Simulation summary

According to harmonic transition-state theory on optB88-vdW//rev-vdW-DF2, the reaction Al(CH3)F* → AlF* + CH3* on Mo(111) (remark: the same calculation in rev-vdW-DF2 missed its lab check on barriers) has a lg(k$_{fwd}$/s⁻¹) at 200 °C of 9.1, a lg(k$_{fwd}$/s⁻¹) at 300 °C of 10.0, a lg(k$_{fwd}$/s⁻¹) at 400 °C of 10.5 and a log10 k$_b$ (s⁻¹ per site, unit coverages) at 300 °C of 9.9. At the harmonic transition-state theory on r2SCAN+rVV10//rev-vdW-DF2 level, the reaction Ti(CH3CH(CH3)O)* → Ti* + CH3CH(CH3)O* on Si-terminated C49-TiSi2(021) (axes a < c < b) (remark: the same calculation in rev-vdW-DF2 missed its lab check on barriers; the saddle has no imaginary mode on a rigid slab) shows a lg(k$_{fwd}$/s⁻¹) at 200 °C of -5.6, a lg(k$_{fwd}$/s⁻¹) at 300 °C of -2.6, a lg(k$_{fwd}$/s⁻¹) at 400 °C of -0.5 and a log10 k$_b$ (s⁻¹ per site, unit coverages) at 300 °C of 1.6. At the harmonic transition-state theory on r2SCAN+rVV10//rev-vdW-DF2 level, CH$_3$CHC(ads) → CH$_2$CHC(ads) + H(ads) on the Ru(10-15) surface (remark: the same calculation in rev-vdW-DF2 missed its lab check on barriers) shows a lg(k$_{fwd}$/s⁻¹) at 200 °C of 12.7, a lg(k$_{fwd}$/s⁻¹) at 300 °C of 12.7, a lg(k$_{fwd}$/s⁻¹) at 400 °C of 12.8 and a log10 k$_b$ (s⁻¹ per site, unit coverages) at 300 °C of 6.5. At the harmonic transition-state theory on r2SCAN+rVV10//rev-vdW-DF2 level, the reaction Al(CH3)2Cl* → Al(CH3)2* + Cl* on Al/Ir-terminated IrAl(110) (remark: the same calculation in rev-vdW-DF2 missed its lab check on barriers) shows a lg(k$_{fwd}$/s⁻¹) at 200 °C of 8.1, a lg(k$_{fwd}$/s⁻¹) at 300 °C of 9.0, a lg(k$_{fwd}$/s⁻¹) at 400 °C of 9.7, a log10 k$_b$ (s⁻¹ per site, unit coverages) at 300 °C of 10.1 and a log10 γ at 300 °C, γ = reaction probability per gas-surface collision of 0.0. According to harmonic transition-state theory on RPBE//rev-vdW-DF2, Al–Cp bond cleavage in adsorbed Al(N(CH$_3$)$_2$)(Cp) that leaves both Al(N(CH$_3$)$_2$) and Cp bound to Al/Sc-terminated Al$_3$Sc(111) has a lg(k$_{fwd}$/s⁻¹) at 200 °C of 7.7, a lg(k$_{fwd}$/s⁻¹) at 300 °C of 8.5, a lg(k$_{fwd}$/s⁻¹) at 400 °C of 9.2 and a log10 k$_b$ (s⁻¹ per site, unit coverages) at 300 °C of 1.6. According to harmonic transition-state theory on optB88-vdW//rev-vdW-DF2, the surface reaction SiCl$_2$SiCl$_3$(a) → SiCl$_3$(a) + SiCl$_2$(a) on (Sc,Si)-terminated ScSi(010) in the c < a < b axis convention (remark: the same calculation in rev-vdW-DF2 missed its lab check on barriers; a bond is so stretched that an adsorbate may be little more than its pieces; only an estimate, as no saddle converged; further bonds break past the saddle) has a lg(k$_{fwd}$/s⁻¹) at 200 °C of 10.0, a lg(k$_{fwd}$/s⁻¹) at 300 °C of 10.5 and a lg(k$_{fwd}$/s⁻¹) at 400 °C of 10.9. According to harmonic transition-state theory on r2SCAN+rVV10//rev-vdW-DF2, *TiF$_2$ + *H → *TiF + *HF on the mixed N/Ti-terminated TiN(100) surface (remark: the same calculation in rev-vdW-DF2 missed its lab check on barriers; freeing the products takes more than this barrier; a reactant or product has no intact minimum) has a log10 of the forward rate constant in s⁻¹ at 200 °C, per site at unit coverages of -17.5, a log10 of the forward rate constant in s⁻¹ at 300 °C, per site at unit coverages of -12.1 and a log10 of the forward rate constant in s⁻¹ at 400 °C, per site at unit coverages of -8.3. At the harmonic transition-state theory on rev-vdW-DF2 level, the elementary step CC(O)O* + * → CO$_2$* + C* on Rh(211) (remark: this method missed its lab check on barriers) shows a lg(k$_{fwd}$/s⁻¹) at 200 °C of 5.0, a lg(k$_{fwd}$/s⁻¹) at 300 °C of 6.6, a lg(k$_{fwd}$/s⁻¹) at 400 °C of 7.7 and a log10 k$_b$ (s⁻¹ per site, unit coverages) at 300 °C of 3.1. According to harmonic transition-state theory on rev-vdW-DF2, CH$_2$CNCH$_2$(a) → CH$_2$N(a) + CH$_2$C(a), θ-CuAl$_2$(001), Al termination (remark: this method missed its lab check on barriers; the surface itself rearranges; the barrier may be too low, as DFT didn't follow the whole path) has a lg(k$_{fwd}$/s⁻¹) at 200 °C of 1.5, a lg(k$_{fwd}$/s⁻¹) at 300 °C of 3.8 and a lg(k$_{fwd}$/s⁻¹) at 400 °C of 5.5. At the harmonic transition-state theory on RPBE//rev-vdW-DF2 level, CFO(ads) → CO(ads) + F(ads) on the W(110) surface shows a lg(k$_{fwd}$/s⁻¹) at 200 °C of 9.9, a lg(k$_{fwd}$/s⁻¹) at 300 °C of 10.4, a lg(k$_{fwd}$/s⁻¹) at 400 °C of 10.8 and a log10 k$_b$ (s⁻¹ per site, unit coverages) at 300 °C of -1.3. According to harmonic transition-state theory on r2SCAN+rVV10//rev-vdW-DF2, the SiCl$_2$OH* ⟶ SiCl$_2$* + OH* dissociation on the mixed Ru/Si-terminated (110) facet of RuSi (CsCl type) (remark: the same calculation in rev-vdW-DF2 missed its lab check on barriers) has a lg(k$_{fwd}$/s⁻¹) at 200 °C of 0.6, a lg(k$_{fwd}$/s⁻¹) at 300 °C of 2.7, a lg(k$_{fwd}$/s⁻¹) at 400 °C of 4.2 and a log10 k$_b$ (s⁻¹ per site, unit coverages) at 300 °C of 10.2. According to harmonic transition-state theory on optB88-vdW//rev-vdW-DF2, the H$_2$O* + I* → HI* + OH* step on the (0001) surface of Co (remark: the same calculation in rev-vdW-DF2 missed its lab check on barriers) has a log10 of the forward rate constant in s⁻¹ at 200 °C, per site at unit coverages of -3.1, a log10 of the forward rate constant in s⁻¹ at 300 °C, per site at unit coverages of -0.4, a log10 of the forward rate constant in s⁻¹ at 400 °C, per site at unit coverages of 1.4 and a log10 k$_b$ (s⁻¹ per site, unit coverages) at 300 °C of 11.4. According to harmonic transition-state theory on optB88-vdW//rev-vdW-DF2, the reaction CCO* → CO* + C* on Ir(211) (remark: the same calculation in rev-vdW-DF2 missed its lab check on barriers) has a lg(k$_{fwd}$/s⁻¹) at 200 °C of 10.0, a lg(k$_{fwd}$/s⁻¹) at 300 °C of 10.6, a lg(k$_{fwd}$/s⁻¹) at 400 °C of 11.0 and a log10 k$_b$ (s⁻¹ per site, unit coverages) at 300 °C of 0.0. At the harmonic transition-state theory on optB88-vdW//rev-vdW-DF2 level, the reaction SiHF* → SiF* + H* on Si-terminated PtSi(011) (axes b < a < c) (remark: the same calculation in rev-vdW-DF2 missed its lab check on barriers; the barrier may be too low, as DFT didn't follow the whole path) shows a lg(k$_{fwd}$/s⁻¹) at 200 °C of 8.0, a lg(k$_{fwd}$/s⁻¹) at 300 °C of 8.9, a lg(k$_{fwd}$/s⁻¹) at 400 °C of 9.5 and a log10 k$_b$ (s⁻¹ per site, unit coverages) at 300 °C of 5.6. At the harmonic transition-state theory on r2SCAN+rVV10//rev-vdW-DF2 level, the surface step MoO$_2$Br$_2$* + SiI$_3$* → MoO$_2$Br* + SiBrI$_3$* on the silicon-terminated (112) face of tetragonal MoSi$_2$ (remark: the same calculation in rev-vdW-DF2 missed its lab check on barriers; further bonds break past the saddle) shows a log10 of the forward rate constant in s⁻¹ at 200 °C, per site at unit coverages of 6.3, a log10 of the forward rate constant in s⁻¹ at 300 °C, per site at unit coverages of 7.4 and a log10 of the forward rate constant in s⁻¹ at 400 °C, per site at unit coverages of 8.1. According to harmonic transition-state theory on r2SCAN+rVV10//rev-vdW-DF2, the reaction SiN(C(CH3)(NCH3))(CH3)* → Me-amd* + Si* on Si-terminated NiSi2(111) (Me-amd: N,N'-dimethylacetamidinate) (remark: the same calculation in rev-vdW-DF2 missed its lab check on barriers) has a lg(k$_{fwd}$/s⁻¹) at 200 °C of 5.3, a lg(k$_{fwd}$/s⁻¹) at 300 °C of 6.8, a lg(k$_{fwd}$/s⁻¹) at 400 °C of 7.8 and a log10 k$_b$ (s⁻¹ per site, unit coverages) at 300 °C of 4.4. At the harmonic transition-state theory on RPBE//rev-vdW-DF2 level, breakdown of SiH$_3$SiH$_2$ already adsorbed on nickel (111) into SiH$_3$* and SiH$_2$* (remark: the path may rise further; a lower path, on which other bonds change too, may exist; only an estimate, as no saddle converged; further bonds break past the saddle) shows a lg(k$_{fwd}$/s⁻¹) at 200 °C of 4.4, a lg(k$_{fwd}$/s⁻¹) at 300 °C of 5.7, a lg(k$_{fwd}$/s⁻¹) at 400 °C of 6.6 and a log10 k$_b$ (s⁻¹ per site, unit coverages) at 300 °C of -0.8. At the harmonic transition-state theory on optB88-vdW//rev-vdW-DF2 level, Hf(HBr)(NH)(ads) → Hf(NH)(ads) + HBr(ads) on mixed-terminated (Hf/N) HfN(100) (remark: the same calculation in rev-vdW-DF2 missed its lab check on barriers; the program warned about an electronic state; a pose with a barely broken bond is lower; a lower path, on which other bonds change too, may exist; a reactant or product has no intact minimum) shows a lg(k$_{fwd}$/s⁻¹) at 200 °C of 6.2, a lg(k$_{fwd}$/s⁻¹) at 300 °C of 7.3 and a lg(k$_{fwd}$/s⁻¹) at 400 °C of 8.0. According to harmonic transition-state theory on optB88-vdW//rev-vdW-DF2, the reaction SiH2Cl* → SiHCl* + H* on Si-terminated ZrSi2(021) (axes c < a < b) (remark: the same calculation in rev-vdW-DF2 missed its lab check on barriers) has a lg(k$_{fwd}$/s⁻¹) at 200 °C of 7.7, a lg(k$_{fwd}$/s⁻¹) at 300 °C of 8.6, a lg(k$_{fwd}$/s⁻¹) at 400 °C of 9.2 and a log10 k$_b$ (s⁻¹ per site, unit coverages) at 300 °C of 6.3. At the harmonic transition-state theory on RPBE//rev-vdW-DF2 level, N(CH$_3$)$_3$(ads) → CH$_3$N(CH$_2$)CH$_3$(ads) + H(ads) on the Cu(111) surface (remark: the reactant is unbound in this method, so this means little) shows a lg(k$_{fwd}$/s⁻¹) at 200 °C of 4.7, a lg(k$_{fwd}$/s⁻¹) at 300 °C of 6.3 and a lg(k$_{fwd}$/s⁻¹) at 400 °C of 7.4. At the harmonic transition-state theory on rev-vdW-DF2 level, the reaction SiC* → C* + Si* on Si-terminated Mo3Si(110) (remark: this method missed its lab check on barriers) shows a lg(k$_{fwd}$/s⁻¹) at 200 °C of 3.8, a lg(k$_{fwd}$/s⁻¹) at 300 °C of 5.4, a lg(k$_{fwd}$/s⁻¹) at 400 °C of 6.5 and a log10 k$_b$ (s⁻¹ per site, unit coverages) at 300 °C of 8.8. At the harmonic transition-state theory on RPBE//rev-vdW-DF2 level, the reaction SiHCl* → SiCl* + H* on Si-terminated TiSi(210) (axes b < c < a) shows a lg(k$_{fwd}$/s⁻¹) at 200 °C of 8.0, a lg(k$_{fwd}$/s⁻¹) at 300 °C of 9.0, a lg(k$_{fwd}$/s⁻¹) at 400 °C of 9.7 and a log10 k$_b$ (s⁻¹ per site, unit coverages) at 300 °C of 11.4. According to harmonic transition-state theory on RPBE//rev-vdW-DF2, the reaction SiClN(C(CH3)(NCH3))(CH3)* → SiN(C(CH3)(NCH3))(CH3)* + Cl* on Ni-terminated δ-Ni2Si(100) (axes b < a < c) (remark: the surface itself rearranges) has a lg(k$_{fwd}$/s⁻¹) at 200 °C of 10.9, a lg(k$_{fwd}$/s⁻¹) at 300 °C of 11.1, a lg(k$_{fwd}$/s⁻¹) at 400 °C of 11.3 and a log10 k$_b$ (s⁻¹ per site, unit coverages) at 300 °C of 8.9. At the harmonic transition-state theory on optB88-vdW//rev-vdW-DF2 level, the dissociation of adsorbed CH$_2$CHCCH into adsorbed CH$_2$CHCC and H on the Al/Co-terminated CoAl(110) surface (remark: the same calculation in rev-vdW-DF2 missed its lab check on barriers) shows a lg(k$_{fwd}$/s⁻¹) at 200 °C of 5.2, a lg(k$_{fwd}$/s⁻¹) at 300 °C of 6.8, a lg(k$_{fwd}$/s⁻¹) at 400 °C of 7.9, a log10 k$_b$ (s⁻¹ per site, unit coverages) at 300 °C of 5.1 and a log10 γ at 300 °C, γ = reaction probability per gas-surface collision of 0.0. At the harmonic transition-state theory on optB88-vdW//rev-vdW-DF2 level, the dissociation of Mo(C$_6$H$_6$)(NH$_2$)* into Mo(NH$_2$)* and C$_6$H$_6$* on Mo/N-terminated β-Mo$_2$N(001) (remark: the same calculation in rev-vdW-DF2 missed its lab check on barriers; DFT didn't follow the whole path) shows a lg(k$_{fwd}$/s⁻¹) at 200 °C of 4.1, a lg(k$_{fwd}$/s⁻¹) at 300 °C of 5.6, a lg(k$_{fwd}$/s⁻¹) at 400 °C of 6.7 and a log10 k$_b$ (s⁻¹ per site, unit coverages) at 300 °C of 2.6. At the harmonic transition-state theory on rev-vdW-DF2 level, AlH(CH$_3$)F dissociation into AlHF and CH$_3$ on the Al-terminated (110) surface of γ-TiAl (remark: this method missed its lab check on barriers) shows a lg(k$_{fwd}$/s⁻¹) at 200 °C of 4.3, a lg(k$_{fwd}$/s⁻¹) at 300 °C of 5.9, a lg(k$_{fwd}$/s⁻¹) at 400 °C of 6.9, a log10 k$_b$ (s⁻¹ per site, unit coverages) at 300 °C of 9.7 and a log10 γ at 300 °C, γ = reaction probability per gas-surface collision of 0.0. According to harmonic transition-state theory on r2SCAN+rVV10//rev-vdW-DF2, the reaction cyclo[C(CH2CH3)(SiH)CHCHCHCH]* → cyclo[C(CH2CH3)(Si)CHCHCHCH]* + H* on Ni/Si-terminated NiSi(010) (axes b < a < c) (remark: the same calculation in rev-vdW-DF2 missed its lab check on barriers) has a lg(k$_{fwd}$/s⁻¹) at 200 °C of 9.4, a lg(k$_{fwd}$/s⁻¹) at 300 °C of 10.0, a lg(k$_{fwd}$/s⁻¹) at 400 °C of 10.5 and a log10 k$_b$ (s⁻¹ per site, unit coverages) at 300 °C of 8.7. At the harmonic transition-state theory on rev-vdW-DF2 level, scission of chemisorbed Mo(CO) into adsorbed Mo and adsorbed CO on Si-terminated Mo$_5$Si$_3$(110) (remark: this method missed its lab check on barriers) shows a lg(k$_{fwd}$/s⁻¹) at 200 °C of -2.1, a lg(k$_{fwd}$/s⁻¹) at 300 °C of 0.7, a lg(k$_{fwd}$/s⁻¹) at 400 °C of 2.6 and a log10 k$_b$ (s⁻¹ per site, unit coverages) at 300 °C of 7.1. At the harmonic transition-state theory on RPBE//rev-vdW-DF2 level, the reaction SiHCH3* → CH3* + SiH* on Si-terminated MnP-type RhSi(011) (axes b < a < c) shows a lg(k$_{fwd}$/s⁻¹) at 200 °C of 3.1, a lg(k$_{fwd}$/s⁻¹) at 300 °C of 4.7, a lg(k$_{fwd}$/s⁻¹) at 400 °C of 5.9 and a log10 k$_b$ (s⁻¹ per site, unit coverages) at 300 °C of 3.3. At the harmonic transition-state theory on RPBE//rev-vdW-DF2 level, dissociation of adsorbed SiBrI$_3$ into SiBrI$_2$* and I* on Si-terminated TaSi$_2$(10-12) (remark: the reactant is unbound in this method, so this means little) shows a lg(k$_{fwd}$/s⁻¹) at 200 °C of 11.2, a lg(k$_{fwd}$/s⁻¹) at 300 °C of 11.4 and a lg(k$_{fwd}$/s⁻¹) at 400 °C of 11.6. At the harmonic transition-state theory on RPBE//rev-vdW-DF2 level, surface dissociation AlH$_2$(N(CH$_3$)$_2$)* → AlH$_2$* + N(CH$_3$)$_2$* on RhAl(110) with Al/Rh termination shows a lg(k$_{fwd}$/s⁻¹) at 200 °C of -3.5, a lg(k$_{fwd}$/s⁻¹) at 300 °C of -1.0, a lg(k$_{fwd}$/s⁻¹) at 400 °C of 0.8, a log10 k$_b$ (s⁻¹ per site, unit coverages) at 300 °C of 10.3 and a log10 γ at 300 °C, γ = reaction probability per gas-surface collision of 0.0.